| Crystal | Space group | experiment | Theory | Formation enthalpy [eV atom⁻¹] |
|---|---|---|---|---|
| Mg(ClO4)2 | P21/c | formation enthalpy = -0.5545 eV/atom (298 K) | r2SCAN | -0.53 |